Simulation summary

rev-vdW-DF2 gives CCHCHCC on Ir(211) with 3.7 preadsorbed O atoms per nm² (lateral cell area: 1.09 nm²) a shortest bond from adsorbate C to surface Ir of 2.02 Å, a longest C-C bond length within the adsorbate of 1.43 Å and a C-H bond length within the adsorbate of 1.09 Å.